DFT results

CoFe2Ni4Pt (P4/mmm) by DFT (PBEsol) -> density 11.04 g/cm³, mean distance to the nearest neighbour 2.480 Å, lattice constant a 3.552 Å, lattice constant c 7.157 Å, mean distance from the Co site to its 12 nearest neighbours 2.484 Å
Cd3HgSe4 (Pm), -1.2% biaxial strain in the (100) plane by PET-MAD-S 1.6 (machine-learned potential) -> volume 28.7 Å³/atom
Br5Cs2OTa (I4mm), at 4.5 GPa by PET-MAD-S 1.6 (machine-learned potential) -> volume 27.9 Å³/atom
C4H10N4S2 (P-1), at 4 GPa by rVV10 -> volume 8.4 Å³/atom
Sr3Fe2O5 (Cmmm) by DFT (PBEsol) -> volume 13.5 Å³/atom
Hf2NbSb (P4/mmm) by MS-B86bl -> volume 20.4 Å³/atom
Ag2Ba2O2Se (Immm) by M08-SO -> computed band gap 2.73 eV
Cr2N4TiV (Pmmm), at 6 GPa by TASK -> reflectance at 589 nm 48.47 %, refractive index at 589 nm 1.976, extinction coefficient at 589 nm 2.546, refractive index at 193 nm 2.263, extinction coefficient at 193 nm 1.593